Simulation summary

According to r2SCAN+rVV10 with HSE06 band edges, a silicon-on-hafnium substitution in CdI2-type hafnium disulfide (each chemical potential set to the energy per atom of the pure element) (remark: not checked against measurements) has an energy of defect formation with the Fermi level at the gap centre of 4.38 eV and an equilibrium charge state for a mid-gap Fermi level of 0.00 e.

At the PBEsol on HSE06 geometries level, O on N's site next to interstitial F in wurtzite GaN in P63mc (charge +1, spin 1/2, about C1 symmetry) (remark: this charge is never the stable one) shows a net unpaired spin on all fluorine atoms combined of 0.07 electrons, a net unpaired spin on all gallium atoms combined of 0.01 electrons, a net unpaired spin on all nitrogen atoms combined of 0.92 electrons and a net unpaired spin on all oxygen atoms combined of 0.00 electrons.

According to r2SCAN+rVV10, acetylacetone (enol) adsorbed on native oxide of molybdenum, modeled as amorphous MoO₃ with 4.1 OH per nm² (1.46 nm² supercell) (remark: not checked against measurements; a structure isn't fully relaxed; one patch of a glass that a learned potential made) has a molecular adsorption energy (negative if bound) of -1.12 eV.

According to ωB97M(2)//PBE0-D3(BJ), the gas-phase reaction Mg(vinyl)2 → Mg(vinyl) + vinyl (remark: not checked against measurements) has a bond-breaking enthalpy at 298 K of 297.9 kJ/mol.

According to r2SCAN ΔSCF on r2SCAN+rVV10 geometries, an F atom (bonded to C, and to Ru of the surface; F-C 1.41 Å, F-surface Ru 2.41 Å) of intact adsorbed hexafluorobutadiene on bare Ru(0001) (coverage 0.99 per nm²) (remark: its lab check passed, but had no case like this) has an E_B(F 1s) (E_F = 0, calibrated to one experimental line) of 685.78 eV.

According to PBEsol, perovskite SrTiO₃ with 1 Ga_Ti and 1 Nb_Ti substitutions in 4 formula units (stress-free P4 cell, most stable ordering found, pseudocubic frame with a ≤ b ≤ c, single-domain state at 0 K, strain held fixed) (remark: the same calculation in r2SCAN+rVV10 missed its lab check; a very soft mode makes the permittivity uncertain along one axis; functionals disagree over twofold along one direction; functionals disagree on whether it's polar; the cell is polar, so this may be a frozen ferroelectric's response; omits the quantum motion that keeps real SrTiO3 non-polar) has an avg. static dielectric constant κ of 269, an a-axis static dielectric constant of 354, a total (electronic + ionic) dielectric constant along b of 354 and a static dielectric constant along c of 98.5.

According to r2SCAN, an O atom (bonded to 1 In, 1 Ga and 1 Zn; 2.51 Å from the defect) at interstitial H (charge +1; as a hydroxyl; nearest metals Ga at 2.6 Å, In at 2.8 Å, Ga at 2.9 Å, Zn at 3.0 Å and Zn at 3.4 Å) in a-InGaZnO₄ (low density, 4.75 g/cc) (remark: such values missed their lab check; a learned potential made the glass) has a C_Q (e²qQ/h) of ¹⁷O of 3.77 MHz and an asymmetry parameter η of the electric field gradient tensor of 0.74.

According to r2SCAN+rVV10, oxygen in an interstitial position in orthorhombic germanium selenide has a Bader charge on O for defect charge state q = 0 of -1.26 e and a Bader charge on O for defect charge state q = -2 of -1.29 e.

According to rev-vdW-DF2, the band of the twist of GeH2 bonded to two Si (mixed with the wag of GeH2 bonded to two Si; one mode per cell) at the reacting site before the step H* + H* → H2(g) (with one atom from each of two neighbouring top atoms that aren't dimerised (SiH-H and GeH-H); each site atom also has an outer H) on hydrogen-terminated Si(001) 2×1 surface (cell area 2.4 nm²) (remark: not checked against measurements) has an infrared band strength per cell for out-of-plane polarisation of 0.0 km/mol.

At the RPBE-D3//r2SCAN+rVV10 level, CF₄ on bare, buckled-dimer Si₀.₅Ge₀.₅(100) with p(2×2) periodicity (associative (non-dissociative) adsorption at 0.82 nm⁻²) (remark: the same calculation in r2SCAN+rVV10 missed its lab check; one random arrangement of the alloy) shows a binding energy to the surface (negative if bound) of -0.11 eV.

According to PBEsol ΔSCF on r2SCAN+rVV10 geometries, a C atom (bonded to 3 H and C) of intact adsorbed BuSH on Ir(111) slab with a p(2×2) array of O adatoms in threefold fcc positions (¼ monolayer) (coverage 0.98 × 10¹⁴ cm⁻²) (remark: not checked against measurements) has a core-level C 1s binding-energy shift (relative to C bonded to 3 H and C in gaseous BuSH, after adding the adsorbate-free surface's work function) of -0.86 eV.

At the r2SCAN-D4/SMD//B3LYP-D4 level, the cleavage of the Si–C bond in Si(OH)₃-CH₂Si(OH)₃ (model cluster for SiC or SiCO) by aqueous OH⁻ (associative pathway, 3 additional explicit waters, etchant concentration 1 mol/L) (remark: this method missed its lab check; the change with temperature is unreliable) shows a common logarithm of the transition-state theory (TST) rate per bond per second in 1 molar etchant at 80 °C of -2.6.

At the r2SCAN+rVV10 level, a free-standing (010) slab of monoclinic (P21/c) HfO₂ with 6 cation layers (adsorbate density 1 HF/26 Å² on each face) (remark: not checked against measurements) shows a cation Bader charge averaged over cation layer 1 on both sides (layer 1 = outermost) of 2.66 e, a cation Bader charge averaged over cation layer 2 on both sides (layer 1 = outermost) of 2.65 e and a cation Bader charge averaged over cation layer 3 on both sides (layer 1 = outermost) of 2.65 e.

According to r2SCAN+rVV10, AlMe2(OiPr) adsorbed on hydroxylated α-Al2O3(0001), with 15.3 bridging OH per nm² (associative (non-dissociative) adsorption at 0.73 nm⁻²) has a slab deformation energy of 0.52 eV, a deformation energy of the adsorbate of 0.94 eV, an adsorbate-surface interaction energy E_int at the adsorbed geometry of -3.71 eV and a nonlocal dispersion contribution to the adsorption energy of -0.53 eV.

According to r2SCAN ΔSCF on HSE06 geometries, the mean line of the regular Si atoms inside the amorphous SiO2 in a stack of SiO₂/4H-SiC (polar faces, model 3) (remark: one small model of the interface; the frozen core made Si's shifts 12% too large in test molecules; includes this model's interface dipole) has a Si 2p XPS peak shift toward higher binding energy from the average position inside the 4H-SiC of 2.94 eV.

According to LAK + Boltzmann transport with a constant mean free path, skutterudite LaPt₄Ge₁₂ (r2SCAN-optimized geometry) (remark: the same calculation in r2SCAN missed its lab check) has a n_H(295 K) from the magnitude of the mean Hall coefficient of 2.13 ×10²² cm⁻³ and a Hall-effect mobility at 295 K per nm of carrier mean free path of 1.70 cm²/Vs.

At the r2SCAN+rVV10 level, the reaction SiMe3(NMe2) → SiMe3* + NMe2* (SiMe3(NMe2) = (dimethylamino)trimethylsilane) on bare Cu(110) slab (1.08 nm² supercell) (remark: this method missed its lab check on barriers; a lower path may exist) shows an E_a from the adsorbed state of 1.49 eV and a transition-state energy relative to the separated reactants of 0.19 eV.

At the RPBE level, a regular Hf-O bond near the interface of monoclinic HfO2(001) on amorphous SiO2 (0.3 Å into the monoclinic HfO2 from interface 1, total charge 0, reaction: Hf-O + NH3 → Hf-NH2 + H-O) (remark: one path at one site in one model; not checked against measurements) shows a forward barrier height of 2.06 eV, an activation energy for the reverse reaction, E_a,r of 0.71 eV and a reaction energy, ΔE of 1.34 eV.

According to ωB97M-V//ωB97X-D3(BJ), the CO⁺ + Ni⁻ ion-pair channel in gas-phase electron–Ni(CO) collisions (remark: not checked against measurements; unsure, as CCSD(T) disagrees; the double hybrid and the other functionals disagree) has an E_th (thermochemical, 0 K) of 14.44 eV.

At the scalar-relativistic Hartree-Fock level, an isolated neutral Sc–Te atom pair (lowest electronic state found, head-on collision, vs. center-of-mass energy) (remark: not checked against measurements) shows a r_min at 1 eV of 2.072 angstrom, a r_min at 3 eV of 1.989 angstrom, a r_min at 10 eV of 1.767 angstrom, a r_min at 30 eV of 1.489 angstrom, a r_min at 100 eV of 1.160 angstrom and a r_min at 300 eV of 0.869 angstrom.

According to detailed balance with unit sticking on optB88-vdW//rev-vdW-DF2, SiH₂Cl₂ adsorbed on the Mo (110) facet (remark: the same calculation in rev-vdW-DF2 missed its lab check on binding energies; some starts fell apart, so it may be short-lived) has a log10 of the desorption rate constant in s⁻¹ at 200 °C of -9.1, a log10 of the desorption rate constant in s⁻¹ at 300 °C of -4.7 and a log10 of the desorption rate constant in s⁻¹ at 400 °C of -1.5.

According to DD-PBE0, N on O's site in amorphous In-Ga-Zn oxide (In:Ga:Zn = 3:2:1) (at an O site originally bonded to Ga at 1.84 Å, In at 2.08 Å, In at 2.11 Å) (remark: a learned potential made the glass; not checked against measurements, and a related check on crystals missed; one site in one model) has an energy change on filling the oxygen vacancy from ½N₂ (charge 0 before and -1 after, Fermi level at the conduction band edge, negative if favourable) of 0.56 eV and an energy change on filling the oxygen vacancy from ½N₂ (charge +2 before and -1 after, Fermi level at the conduction band edge, negative if favourable) of 0.48 eV.

At the PBEsol level, Mn diffusion along the coincidence interface of Cu(111) with Si-terminated 3C-SiC(111) (matched at 13:9 surface cells, rotated by 13.9°, SiC strained by -1.4% and -1.4%) (remark: the same calculation in r2SCAN missed its lab check; an idealized interface) shows a segregation energy from the Cu lattice interior, most stable bulk site as reference (negative = stable segregation) of -0.34 eV.

According to transition-state theory on ωB97M(2)//PBE0-D3(BJ), the gas-phase reaction TiCp(OMe)3 + NH3 → Ti(NH2)(OMe)3 + CpH (remark: not checked against measurements; the barrier from the reactants' complex may be much higher) has a log10 of the rate per molecule in s⁻¹ at a co-reactant partial pressure of 100 Pa and 200 °C of -12.1, a log10 of the rate per molecule in s⁻¹ at a co-reactant partial pressure of 100 Pa and 300 °C of -9.5 and a log10 of the rate per molecule in s⁻¹ at a co-reactant partial pressure of 100 Pa and 400 °C of -7.7.